DFT results

1. (NO2)RuF6 in Cmmm, no. 65: r2SCAN+rVV10 energy separation to the next valence band of the same spin 0.00 eV
2. ScCrTeO6 in P-31c, no. 163: r2SCAN+U energy separation to the next valence band of the same spin 0.00 eV
3. Ag2O(SeO4) in Pnnm, no. 58: r2SCAN energy separation to the next valence band of the same spin 0.00 eV
4. PbOsF7 in P-1, no. 2: r2SCAN+rVV10 energy separation to the next valence band of the same spin 0.00 eV
5. MnSn4Te5 in I4, no. 79: r2SCAN+rVV10 energy separation to the next valence band of the same spin 0.24 eV
6. C15H14CoN2O4 in P-1: r2SCAN+rVV10 energy separation to the next valence band of the same spin 0.00 eV
7. Cs2TlVBr6 in Fm-3m: r2SCAN+U+rVV10 energy separation to the next valence band of the same spin 0.00 eV
8. Fr3Mn2Cl7 in I4/mmm: r2SCAN+U+rVV10 energy separation to the next valence band of the same spin 0.00 eV